Computed values

[r2SCAN] a-In-Zn-O (cation ratio In:Zn = 1:3), Zn atom (neighbours O at 2.03, 2.04, 2.18 and 2.44 Å; H at 1.63 Å; nearest metal Zn at 3.00 Å; 1.63 Å from the defect) at two interstitial H from a split H2 (charge 0; as one H on metal and a hydroxyl; the metals nearest to either H are Zn at 1.6 Å, Zn at 2.3 Å, Zn at 2.4 Å, Zn at 2.4 Å and Zn at 2.6 Å) (remark: not checked against measurements; a learned potential made the glass; with the core hole its sign may differ): Zn 1s XPS binding energy shift (initial-state approximation) referenced to the mean of all Zn sites in the defect-free film = 0.41 eV, initial-state Zn 1s core-level shift (CLS) from the same atom's binding energy in the pristine structure = -0.04 eV
[r2SCAN] amorphous In-Ga-Zn oxide (In:Ga:Zn = 1:1:4), Zn atom (bonded to 4 O; 3.12 Å from the defect) at interstitial H (charge +1; as a hydroxyl; nearest metals Zn at 2.3 Å, Ga at 2.6 Å, Ga at 2.7 Å, In at 2.9 Å and Zn at 2.9 Å) (remark: not checked against measurements; a learned potential made the glass; without the cell's charged background, about 0.2 eV higher per unit of positive charge; with the core hole its sign may differ): Zn 1s XPS binding energy shift (initial-state approximation) referenced to the mean of all Zn sites in the defect-free film = 0.13 eV, initial-state Zn 1s core-level shift (CLS) from the same atom's binding energy in the pristine structure = 0.25 eV
[r2SCAN] a-Ga-Zn-O (cation ratio Ga:Zn = 1:1), Zn atom (bonded to 3 O; to 4 O without the defect; 2.53 Å from the defect) at an O vacancy (charge 0; the missing O was bonded to 2 Ga and 1 Zn; nearest metals Ga at 1.5 Å, Ga at 1.7 Å, Zn at 2.5 Å, Ga at 3.5 Å and Ga at 3.8 Å) (remark: not checked against measurements; a learned potential made the glass; with the core hole its sign may differ): Zn 1s XPS binding energy shift (initial-state approximation) referenced to the mean of all Zn sites in the defect-free film = 0.97 eV, initial-state Zn 1s core-level shift (CLS) from the same atom's binding energy in the pristine structure = 1.02 eV
[r2SCAN] a-In-Zn-O (cation ratio In:Zn = 1:5), Zn atom (bonded to 4 O; 3.62 Å from the defect) at interstitial H (charge -1; as a hydroxyl; nearest metals Zn at 2.5 Å, Zn at 2.5 Å, Zn at 2.6 Å, Zn at 2.7 Å and In at 2.9 Å) (remark: not checked against measurements; a learned potential made the glass; it may ionize in a larger cell; metals trap two of the electrons, and in HSE06 such forms are almost never as stable as charge +1; includes a lasting rearrangement of the glass; without the cell's charged background, about 0.2 eV higher per unit of positive charge; with the core hole its sign may differ): Zn 1s XPS binding energy shift (initial-state approximation) referenced to the mean of all Zn sites in the defect-free film = 0.29 eV, initial-state Zn 1s core-level shift (CLS) from the same atom's binding energy in the pristine structure = 0.03 eV
[r2SCAN] a-Ga-Zn-O (cation ratio Ga:Zn = 1:2), Zn atom (with a share of the trapped electrons; neighbours O at 2.03 and 2.05 Å; nearest metal Zn at 2.64 Å; 2.63 Å from the defect) at interstitial H (charge -1; as a hydroxyl; nearest metals Zn at 2.4 Å, Zn at 2.6 Å, Zn at 2.6 Å, Zn at 2.6 Å and Zn at 2.7 Å) (remark: not checked against measurements; a learned potential made the glass; metals trap two of the electrons, and in HSE06 such forms are almost never as stable as charge +1; includes a lasting rearrangement of the glass; without the cell's charged background, about 0.2 eV higher per unit of positive charge; with the core hole its sign may differ): Zn 1s XPS binding energy shift (initial-state approximation) referenced to the mean of all Zn sites in the defect-free film = 0.94 eV, initial-state Zn 1s core-level shift (CLS) from the same atom's binding energy in the pristine structure = 0.01 eV
[r2SCAN] amorphous 1:3:6 indium-gallium-zinc oxide, Zn atom (bonded to 4 O; 3.70 Å from the defect) at an O vacancy (charge +2; the missing O was bonded to 4 Zn; nearest metals Zn at 2.4 Å, Zn at 2.8 Å, Zn at 3.0 Å, Zn at 3.1 Å and Ga at 3.6 Å) (remark: not checked against measurements; a learned potential made the glass; includes a lasting rearrangement of the glass; without the cell's charged background, about 0.2 eV higher per unit of positive charge; with the core hole its sign may differ): Zn 1s XPS binding energy shift (initial-state approximation) referenced to the mean of all Zn sites in the defect-free film = 0.13 eV, initial-state Zn 1s core-level shift (CLS) from the same atom's binding energy in the pristine structure = 0.13 eV
[r2SCAN] amorphous In-Ga-Zn oxide (In:Ga:Zn = 2:1:2), Zn atom (bonded to 4 O; 3.67 Å from the defect) at an O vacancy (charge +2; the missing O was bonded to 1 In, 1 Ga and 2 Zn; nearest metals Ga at 2.1 Å, Zn at 2.4 Å, In at 2.6 Å, Zn at 2.8 Å and In at 3.1 Å) (remark: not checked against measurements; a learned potential made the glass; includes a lasting rearrangement of the glass; without the cell's charged background, about 0.2 eV higher per unit of positive charge; with the core hole its sign may differ): Zn 1s XPS binding energy shift (initial-state approximation) referenced to the mean of all Zn sites in the defect-free film = 0.53 eV, initial-state Zn 1s core-level shift (CLS) from the same atom's binding energy in the pristine structure = 0.33 eV
[r2SCAN] amorphous InGaZnO4, Zn atom (bonded to 4 O; 2.90 Å from the defect) at an O vacancy holding one H (charge -1; as H on metal; the missing O was bonded to 1 In, 1 Ga and 1 Zn; nearest metals Ga at 1.7 Å, Zn at 1.7 Å, In at 2.4 Å, Ga at 2.6 Å and In at 2.9 Å) (remark: not checked against measurements; a learned potential made the glass; it may ionize in a larger cell; metals trap two of the electrons, and in HSE06 such forms are almost never as stable as charge +1; without the cell's charged background, about 0.2 eV higher per unit of positive charge; with the core hole its sign may differ): Zn 1s XPS binding energy shift (initial-state approximation) referenced to the mean of all Zn sites in the defect-free film = -0.07 eV, initial-state Zn 1s core-level shift (CLS) from the same atom's binding energy in the pristine structure = -0.07 eV
[r2SCAN] a-In-Zn-O (cation ratio In:Zn = 1:2), Zn atom (bonded to 4 O; 3.43 Å from the defect) at interstitial H (charge +1; as a hydroxyl; nearest metals Zn at 2.2 Å, In at 2.5 Å, In at 2.7 Å, Zn at 2.8 Å and Zn at 2.9 Å) (remark: not checked against measurements; a learned potential made the glass; without the cell's charged background, about 0.2 eV higher per unit of positive charge; with the core hole its sign may differ): Zn 1s XPS binding energy shift (initial-state approximation) referenced to the mean of all Zn sites in the defect-free film = 0.02 eV, initial-state Zn 1s core-level shift (CLS) from the same atom's binding energy in the pristine structure = -0.02 eV
[r2SCAN] amorphous In-Ga-Zn oxide (In:Ga:Zn = 1:3:2), Zn atom (bonded to 3 O; 3.19 Å from the defect) at an O vacancy (charge 0; the missing O was bonded to 2 In, 1 Ga and 1 Zn; nearest metals In at 1.8 Å, Zn at 1.9 Å, In at 2.3 Å, Zn at 3.2 Å and Ga at 3.2 Å) (remark: not checked against measurements; a learned potential made the glass; includes a lasting rearrangement of the glass; with the core hole its sign may differ): Zn 1s XPS binding energy shift (initial-state approximation) referenced to the mean of all Zn sites in the defect-free film = 0.61 eV, initial-state Zn 1s core-level shift (CLS) from the same atom's binding energy in the pristine structure = -0.16 eV
[r2SCAN] a-Ga-Zn-O (cation ratio Ga:Zn = 5:1), Zn atom (bonded to 5 O; to 6 O without the defect; 3.14 Å from the defect) at interstitial H (charge -1; as a hydroxyl; nearest metals Ga at 2.3 Å, Ga at 2.4 Å, Ga at 2.6 Å, Ga at 2.7 Å and Zn at 3.1 Å) (remark: not checked against measurements; a learned potential made the glass; metals trap two of the electrons; without the cell's charged background, about 0.2 eV higher per unit of positive charge; with the core hole its sign may differ): Zn 1s XPS binding energy shift (initial-state approximation) referenced to the mean of all Zn sites in the defect-free film = -0.30 eV, initial-state Zn 1s core-level shift (CLS) from the same atom's binding energy in the pristine structure = 0.15 eV
[r2SCAN] a-Ga-Zn-O (cation ratio Ga:Zn = 1:5), Zn atom (with a share of the trapped electrons; neighbours O at 1.99, 2.05 and 2.17 Å; nearest metal Zn at 2.42 Å; 4.03 Å from the defect) at interstitial H (charge -1; as a hydroxyl; nearest metals Zn at 2.5 Å, Zn at 2.5 Å, Zn at 3.3 Å, Zn at 3.4 Å and Zn at 3.6 Å) (remark: not checked against measurements; a learned potential made the glass; it may ionize in a larger cell; metals trap two of the electrons, and in HSE06 such forms are almost never as stable as charge +1; without the cell's charged background, about 0.2 eV higher per unit of positive charge; with the core hole its sign may differ): Zn 1s XPS binding energy shift (initial-state approximation) referenced to the mean of all Zn sites in the defect-free film = 0.53 eV, initial-state Zn 1s core-level shift (CLS) from the same atom's binding energy in the pristine structure = 0.54 eV
[r2SCAN] amorphous 5:1:6 indium-gallium-zinc oxide, Zn atom (bonded to 4 O; 3.60 Å from the defect) at interstitial H (charge +1; as a hydroxyl; nearest metals In at 2.4 Å, Zn at 2.5 Å, In at 2.6 Å, In at 2.7 Å and In at 3.0 Å) (remark: not checked against measurements; a learned potential made the glass; without the cell's charged background, about 0.2 eV higher per unit of positive charge; with the core hole its sign may differ): Zn 1s XPS binding energy shift (initial-state approximation) referenced to the mean of all Zn sites in the defect-free film = 0.15 eV, initial-state Zn 1s core-level shift (CLS) from the same atom's binding energy in the pristine structure = 0.01 eV
[r2SCAN] amorphous 1:2:1 indium-gallium-zinc oxide, Zn atom (bonded to 5 O; to 4 O without the defect; 3.82 Å from the defect) at an O vacancy holding two H (charge 0; as two H on metals; the missing O was bonded to 2 In, 1 Ga and 1 Zn; nearest metals Zn at 2.1 Å, In at 2.2 Å, Ga at 2.3 Å, In at 2.4 Å and In at 3.3 Å) (remark: not checked against measurements; a learned potential made the glass; with the core hole its sign may differ): Zn 1s XPS binding energy shift (initial-state approximation) referenced to the mean of all Zn sites in the defect-free film = 0.48 eV, initial-state Zn 1s core-level shift (CLS) from the same atom's binding energy in the pristine structure = -0.09 eV
[r2SCAN] amorphous In-Zn oxide (In:Zn = 1:1), Zn atom (bonded to 4 O; 3.20 Å from the defect) at an O vacancy (charge 0; the missing O was bonded to 3 In; nearest metals In at 2.0 Å, In at 2.3 Å, In at 2.6 Å, Zn at 3.2 Å and Zn at 3.3 Å) (remark: not checked against measurements; a learned potential made the glass; it may ionize in a larger cell; with the core hole its sign may differ): Zn 1s XPS binding energy shift (initial-state approximation) referenced to the mean of all Zn sites in the defect-free film = 0.27 eV, initial-state Zn 1s core-level shift (CLS) from the same atom's binding energy in the pristine structure = 0.05 eV
[r2SCAN] amorphous In-Ga-Zn oxide (In:Ga:Zn = 1:1:2), Zn atom (bonded to 4 O; 3.73 Å from the defect) at an O vacancy (charge +2; the missing O was bonded to 1 In and 2 Ga; nearest metals Ga at 1.8 Å, In at 2.4 Å, Ga at 2.7 Å, Ga at 3.2 Å and In at 3.6 Å) (remark: not checked against measurements; a learned potential made the glass; without the cell's charged background, about 0.2 eV higher per unit of positive charge; with the core hole its sign may differ): Zn 1s XPS binding energy shift (initial-state approximation) referenced to the mean of all Zn sites in the defect-free film = -0.51 eV, initial-state Zn 1s core-level shift (CLS) from the same atom's binding energy in the pristine structure = -0.23 eV
[r2SCAN] amorphous In-Zn oxide (In:Zn = 2:1), Zn atom (bonded to 5 O; 3.07 Å from the defect) at interstitial H (charge +1; as a hydroxyl; nearest metals Zn at 2.4 Å, In at 2.5 Å, Zn at 2.5 Å, In at 2.9 Å and Zn at 3.1 Å) (remark: not checked against measurements; a learned potential made the glass; without the cell's charged background, about 0.2 eV higher per unit of positive charge; with the core hole its sign may differ): Zn 1s XPS binding energy shift (initial-state approximation) referenced to the mean of all Zn sites in the defect-free film = -0.35 eV, initial-state Zn 1s core-level shift (CLS) from the same atom's binding energy in the pristine structure = 0.13 eV
[r2SCAN] amorphous 2:1:3 indium-gallium-zinc oxide, Zn atom (bonded to 4 O; 3.48 Å from the defect) at an O vacancy holding one H (charge +1; as H on metal; the missing O was bonded to 1 In, 1 Ga and 2 Zn; nearest metals Zn at 1.8 Å, Zn at 1.9 Å, In at 2.2 Å, Ga at 2.3 Å and Zn at 3.4 Å) (remark: not checked against measurements; a learned potential made the glass; without the cell's charged background, about 0.2 eV higher per unit of positive charge; with the core hole its sign may differ): Zn 1s XPS binding energy shift (initial-state approximation) referenced to the mean of all Zn sites in the defect-free film = -0.30 eV, initial-state Zn 1s core-level shift (CLS) from the same atom's binding energy in the pristine structure = 0.08 eV
[r2SCAN] amorphous 3:2:1 indium-gallium-zinc oxide, Zn atom (with a share of the trapped electrons; neighbours O at 1.97, 1.99 and 2.21 Å; nearest metal Ga at 2.34 Å; 2.04 Å from the defect) at an O vacancy (charge 0; the missing O was bonded to 1 In, 1 Ga and 2 Zn; nearest metals Ga at 1.7 Å, Zn at 2.0 Å, In at 2.4 Å, Zn at 2.5 Å and Ga at 3.2 Å) (remark: not checked against measurements; a learned potential made the glass; with the core hole its sign may differ): Zn 1s XPS binding energy shift (initial-state approximation) referenced to the mean of all Zn sites in the defect-free film = 0.68 eV, initial-state Zn 1s core-level shift (CLS) from the same atom's binding energy in the pristine structure = 0.31 eV
[r2SCAN] a-Ga-Zn-O (cation ratio Ga:Zn = 2:1), Zn atom (bonded to 4 O; 3.88 Å from the defect) at an O vacancy with one H 2.5 Å away (charge -1; as H on metal; the missing O was bonded to 2 Ga and 2 Zn; the metals nearest to the vacant site are Zn at 1.6 Å, Ga at 2.1 Å, Ga at 2.2 Å, Zn at 2.4 Å and Ga at 3.6 Å) (remark: not checked against measurements; a learned potential made the glass; metals trap two of the electrons; without the cell's charged background, about 0.2 eV higher per unit of positive charge; with the core hole its sign may differ): Zn 1s XPS binding energy shift (initial-state approximation) referenced to the mean of all Zn sites in the defect-free film = -0.45 eV, initial-state Zn 1s core-level shift (CLS) from the same atom's binding energy in the pristine structure = 0.09 eV
[r2SCAN] amorphous In-Ga-Zn oxide (In:Ga:Zn = 2:1:1), Zn atom (bonded to 4 O; 2.63 Å from the defect) at interstitial H (charge -1; as a hydroxyl; nearest metals Zn at 2.6 Å, Ga at 2.7 Å, In at 2.7 Å, In at 2.7 Å and Zn at 3.1 Å) (remark: not checked against measurements; a learned potential made the glass; it may ionize in a larger cell; metals trap two of the electrons, and in HSE06 such forms are almost never as stable as charge +1; without the cell's charged background, about 0.2 eV higher per unit of positive charge; with the core hole its sign may differ): Zn 1s XPS binding energy shift (initial-state approximation) referenced to the mean of all Zn sites in the defect-free film = 0.11 eV, initial-state Zn 1s core-level shift (CLS) from the same atom's binding energy in the pristine structure = -0.06 eV
[r2SCAN] amorphous 2:3:1 indium-gallium-zinc oxide, Zn atom (bonded to 4 O; 3.46 Å from the defect) at interstitial H (charge +1; as a hydroxyl; nearest metals In at 2.5 Å, In at 2.6 Å, In at 2.8 Å, In at 2.9 Å and Ga at 3.1 Å) (remark: not checked against measurements; a learned potential made the glass; without the cell's charged background, about 0.2 eV higher per unit of positive charge; with the core hole its sign may differ): Zn 1s XPS binding energy shift (initial-state approximation) referenced to the mean of all Zn sites in the defect-free film = 0.38 eV, initial-state Zn 1s core-level shift (CLS) from the same atom's binding energy in the pristine structure = 0.08 eV
[r2SCAN] amorphous In-Ga-Zn oxide (In:Ga:Zn = 1:4:1), Zn atom (bonded to 4 O; 3.57 Å from the defect) at an O vacancy with one H 2.0 Å away (charge -1; as H on metal; the missing O was bonded to 1 In and 2 Ga; the metals nearest to the vacant site are Ga at 1.5 Å, In at 1.6 Å, Ga at 2.3 Å, Ga at 3.3 Å and Zn at 3.6 Å) (remark: not checked against measurements; a learned potential made the glass; metals trap two of the electrons, and in HSE06 such forms are almost never as stable as charge +1; without the cell's charged background, about 0.2 eV higher per unit of positive charge; with the core hole its sign may differ): Zn 1s XPS binding energy shift (initial-state approximation) referenced to the mean of all Zn sites in the defect-free film = 0.37 eV, initial-state Zn 1s core-level shift (CLS) from the same atom's binding energy in the pristine structure = -0.09 eV